{"compound": "wurtzite GaN", "system": "complex of fluorine in an interstitial position and a vacant gallium site (F_i–Va_Ga), charge -1, spin 1/2, about C1 symmetry, nucleus: Ga with 4 N at 1.91 to 1.96 Å, 1.91 Å from the atom with the most spin", "method": "HSE", "remark": "the isotropic part lacks core polarization", "gallium-69 contact hyperfine constant [MHz]": -102, "anisotropic part (A∥ − a_iso)/2 of the ⁶⁹Ga hyperfine interaction [MHz]": 1.10}